Simulation summary

r2SCAN+rVV10 gives NaI2 (No. 15) an interband imaginary permittivity ε″ at 0.5 eV of 0.06, an interband imaginary permittivity ε″ at 0.75 eV of 0.02, an interband imaginary permittivity ε″ at 1 eV of 0.01, an interband imaginary permittivity ε″ at 1.25 eV of 0.01, an interband imaginary permittivity ε″ at 1.5 eV of 0.05 and an interband imaginary permittivity ε″ at 2 eV of 0.16.
r²SCAN gives Ti4InGaN2 (P-6m2) an interband imaginary permittivity ε″ at 3 eV of 13 and an interband imaginary permittivity ε″ at 5 eV of 12.
r²SCAN gives TaNb6 (No. 139) an interband imaginary permittivity ε″ at 0.5 eV of 17, an interband imaginary permittivity ε″ at 0.75 eV of 7.4, an interband imaginary permittivity ε″ at 1 eV of 7.8, an interband imaginary permittivity ε″ at 1.25 eV of 10, an interband imaginary permittivity ε″ at 1.5 eV of 12 and an interband imaginary permittivity ε″ at 2 eV of 15.
r²SCAN predicts that Nb4GaC3 (No. 194) has an interband imaginary permittivity ε″ at 3 eV of 17 and an interband imaginary permittivity ε″ at 5 eV of 11.
r²SCAN predicts that Mg6RuZn12 (No. 148) has an interband imaginary permittivity ε″ at 3 eV of 13 and an interband imaginary permittivity ε″ at 5 eV of 3.5.
r²SCAN predicts that La2IrCu3 (Fmmm) has an interband imaginary permittivity ε″ at 0.5 eV of 62, an interband imaginary permittivity ε″ at 0.75 eV of 45, an interband imaginary permittivity ε″ at 1 eV of 26, an interband imaginary permittivity ε″ at 1.25 eV of 21, an interband imaginary permittivity ε″ at 1.5 eV of 20 and an interband imaginary permittivity ε″ at 2 eV of 19.
r²SCAN gives Ba2YRhO6 (No. 225) an interband imaginary permittivity ε″ at 3 eV of 0.47 and an interband imaginary permittivity ε″ at 5 eV of 5.6.
r²SCAN gives Sc2Pd3Au2 (No. 12) an interband imaginary permittivity ε″ at 3 eV of 16 and an interband imaginary permittivity ε″ at 5 eV of 8.2.
r²SCAN gives Ta6MnGa2 (No. 189) an interband imaginary permittivity ε″ at 0.5 eV of 64, an interband imaginary permittivity ε″ at 0.75 eV of 32, an interband imaginary permittivity ε″ at 1 eV of 36, an interband imaginary permittivity ε″ at 1.25 eV of 30, an interband imaginary permittivity ε″ at 1.5 eV of 24 and an interband imaginary permittivity ε″ at 2 eV of 27.
r2SCAN+rVV10 predicts that Sn4AsTe3 (No. 123) has an interband imaginary permittivity ε″ at 0.5 eV of 31, an interband imaginary permittivity ε″ at 0.75 eV of 6.4, an interband imaginary permittivity ε″ at 1 eV of 13, an interband imaginary permittivity ε″ at 1.25 eV of 43, an interband imaginary permittivity ε″ at 1.5 eV of 76 and an interband imaginary permittivity ε″ at 2 eV of 42.
r²SCAN gives AgAu4Bi (No. 191) an interband imaginary permittivity ε″ at 3 eV of 11 and an interband imaginary permittivity ε″ at 5 eV of 5.0.
r²SCAN gives Ca3IrSi3 (No. 63) an interband imaginary permittivity ε″ at 3 eV of 9.0 and an interband imaginary permittivity ε″ at 5 eV of 8.2.